rhombohedral Mg5Ni3O8 (space group R-3m) (120° magnetic order) was studied in DFT (LDA), where its magnetic moment equals 0.00 μB/atom. ZrScTi2V2Ru2 (space group P-4m2) was studied in DFT (r2SCAN), where its magnetic moment equals 0.00 μB/atom. Within DFT (r2SCAN), a freestanding sheet of CuCl2 (+1.2% in-plane uniaxial strain perpendicular to the shortest lattice vector) is found to have a magnetic moment of 0.33 μB/atom. trigonal Nb2MoReSe8 (space group P3m1) (keeping the Nb2MoReS8 lattice) was studied in hybrid DFT (HSE06) (remark: doubtful: the cells may be in different spin or electronic states, so their differences needn't come from the stated change), where its magnetic moment equals 0.06 μB/atom. rhombohedral Mn4Co8Ge3Si (space group R-3m) was studied in DFT (r2SCAN), where its magnetic moment equals 1.25 μB/atom. Within HISS, VMnAl2 (space group P4/mmm) (-3% biaxial strain in the (001) plane) is found to have a magnetic moment of 0.95 μB/atom. orthorhombic IrCo3Ni (space group Imm2) ((010) biaxial strain, ε = -1%) was studied in SOGGA, where its magnetic moment equals 0.00 μB/atom. Within MS-PBEl, hexagonal V5Ge3 (space group P6_3/mcm) (uniaxial strain ε = +2% along [1-100]) (remark: doubtful) is found to have a magnetic moment of 0.27 μB/atom.